When Sn_{Pd}[0] in SrPdSn₃ (I4mm) (25-atom cell) is calculated with HSE06, the DOS within ~0.4 eV of EF is 0.287 states/eV per atom.

When Ti₃VTe₈ (R3̄m) is calculated with r2SCAN, the DOS within ~0.4 eV of EF is 0.482 states/eV per atom, the spin polarisation near the Fermi level is 36.34 % and the largest local magnetic moment (spin contribution) is 1.794 Bohr magnetons.

We ran PET-OMat-S (machine-learned potential) on Xeᵢ[0] in BaIrP (P2₁3) (48-atom cell, from the pure elements) and found that its ΔEf is 6.8 eV.

We ran r²SCAN+D3(BJ) on P substituting for Se (site 5 of 5) in In3Ga5Se5S3 (P3m1) (1 in 15) and found that its substitution energy is 2.1 eV.

We ran HSE06+D3(BJ) on V_{Se}[0] (site 2 of 4) in SnPt₂S₂Se₄ (P3m1) (36-atom cell) and found that its computed energy separation between the highest filled and lowest empty states is 0.180 eV.

We ran HSE06 on CoCuAl₂ (Fm3̄m) and found that its DOS within ~0.2 eV of EF is 0.383 states/eV per atom and its Fermi velocity averaged over the Fermi surface is 7.493 10⁵ m/s.

When the (010) surface of Sr3PdP4 (Immm) (13.6 Å film) is calculated with SevenNet-0 (machine-learned potential), the γ_surf is 0.6 J m-2.

We ran r2SCAN on YScN₂ (P3̄m1) and found that its a is 3.326 angstrom and its unit-cell edge length c is 16.29 angstrom.

When V_{Rh}[0] in CaRh₄P₃ (P4/mmm) (32-atom cell) is calculated with r2SCAN, the average outward movement of the atoms coordinating the defect site is -0.026 angstrom and the largest host-atom relaxation distance is 0.060 angstrom.

We ran r²SCAN+rVV10 on an ultrathin sheet of ordered Hf₀.₅Zr₀.₂₅Ti₀.₂₅Te₂ (C2/m) (2 layers) and found that its DOS within ~0.2 eV of EF is 0.254 states/eV per atom.

When Se_{Cl} in K₄HClBr₂ (P2/m) (1 in 4) is calculated with r²SCAN+D4, the substitution energy is 3.5 eV.

When V_{Ni}[0] (13-fold site) in Ni₆BSi₂ (P31m) (27-atom cell, from the pure elements) is calculated with AM05 (remark: doubtful: it includes the strain energy of another functional's geometry), the ΔEf is 1.4 eV.

We ran r²SCAN+D3(BJ) on V_{Sn}[0] in IrPdZnSn (I4̄m2) (32-atom cell) and found that its DOS within ~0.4 eV of EF is 0.284 states/eV per atom.

When Si_{As} (site 1 of 2) in Ga₅N₂As₂Sb (R3m) (1 in 8) is calculated with r²SCAN+D3(BJ)-ATM (remark: doubtful), the total magnetization of the cell is 0.360 Bohr magnetons and the largest local magnetic moment (spin contribution) is 0.027 Bohr magnetons.

We ran LDA on Asᵢ[0] in Y₂ScAs₂ (P4/mbm) (30-atom cell) and found that its DOS within ~0.4 eV of EF is 0.650 states/eV per atom.

When CoPdNi₂ (P6̄m2) is calculated with N12, the DOS within ~0.4 eV of EF is 1.334 states/eV per atom, the spin polarisation near the Fermi level is -67.15 % and the largest local magnetic moment (spin contribution) is 1.725 Bohr magnetons.

We ran r2SCAN on MnPd5 (C2/m) (remark: not the ground state) and found that its avg. distance from Pd to its 12 NNs is 2.764 angstrom.

When LaIrAl (P-62m) is calculated with PET-OMat-S (machine-learned potential), the isotropic shear modulus μ (Hill approximation) is 33.45 GPa, the Hill-averaged Young's modulus is 90.48 GPa, the elastic tensor component C11 is 129.6 GPa, the elastic tensor component C12 is 70.71 GPa, the elastic tensor component C13 is 96.35 GPa and the elastic tensor component C33 is 156.4 GPa.

When the (110) surface of MgZrNi2Bi2 (I-42d) (4.4 Å film) is calculated with r2SCAN, the electron affinity is 3.6 eV.

We ran PBEsol on YPd₂Zn₄ (P4₂/mnm) and found that its K0 is 114 GPa.

We ran r²SCAN+rVV10 on V_{Ga}[0] (next to 2 As and 2 P) in In₅Ga₂P₆As (P1) (28-atom cell, from the pure elements) and found that its ΔEf is 4.2 eV.

When BaCoGe (P4/nmm) is calculated with PBEsol, the a is 3.991 angstrom, the unit-cell edge length c is 9.719 angstrom, the mass per unit volume is 5.770 g/cc, the mean nearest-neighbour distance is 2.635 angstrom and the shortest nearest-neighbor distance is 2.322 angstrom.

When Cu_{Al} (6-fold site) in sillimanite (Al₂SiO₅) (1 in 8) is calculated with PBEsol, the substitution energy is 7.6 eV.

We ran HISS on a Rh₂CoSe₆(100) slab (C2/m) (9.1 Å film) and found that its computed energy band gap is 0.0 eV.